Compound & System & Theory & Remark & Result \\
\hline
HfCpNCl adsorbed on Hf/N-terminated HfN(100) & - & RPBE//rev-vdW-DF2 & the same calculation in rev-vdW-DF2 missed its lab check & E_form (ref. Hf(s), CH4(g), HCl(g), NH3(g), H2(g)) 3.14 eV \\
near-interface Al vacancy in Al2O3/Al0.25Ga0.75N(0001) & 3.4 Å into the Al0.25Ga0.75N from interface 1, the Ga face, (0001), of Al0.25Ga0.75N against Al2O3, at a site bonded to 4 N, Fermi level at the VBM of Al0.25Ga0.75N, against fcc Al & HSE06 & one site in one model; a hybrid's energy for a metal is a doubtful reference; not checked against measurements & defect formation energy in charge state 0 9.54 eV; defect formation energy in charge state -1 10.93 eV; defect formation energy in charge state -2 12.80 eV; defect formation energy in charge state -3 15.29 eV \\
NH2NH adsorbed on the Ru(0001) surface precovered with 2.9 × 10^14 CH2CHCH2/cm² & in-plane cell area 1.02 nm² & optB88-vdW//rev-vdW-DF2 & the same calculation in rev-vdW-DF2 missed its lab check on clean surfaces & formation energy ΔEf with respect to gaseous NH3 and H2 0.46 eV; adsorption energy relative to that on the clean surface (positive = destabilized) 0.38 eV \\
interstitial H near SiO2 on polar GaN faces & 1.6 Å into the amorphous SiO2 from interface 1, the Ga face, (0001), of GaN against SiO2, bonded to 1 O at charge +1, bonded to 1 Ga at charge -1, Fermi level at the VBM of GaN, against H2 molecules & r²SCAN & one site in one model; not checked against measurements & defect formation energy in charge state +1 -1.87 eV; defect formation energy in charge state -1 1.76 eV \\